First-principles data

When rock-salt InN in Fm-3m is calculated with PBE+D3 (remark: doubtful), the density of states N(E) averaged over approximately E_F ± 0.2 eV is 0.010 states/eV per atom.